We ran r²SCAN+rVV10 on K2PtCl6-type Cl6Cs2Rh and found that its shortest Rh–Cl bond length is 2.33 angstrom and its shortest Cs–Cl bond length is 3.57 angstrom.

We ran r²SCAN on Ni4As3SeS4 (R3) and found that its shortest Se–S bond length is 2.25 angstrom, its shortest As–S bond length is 2.29 angstrom and its shortest Ni–S bond length is 2.34 angstrom.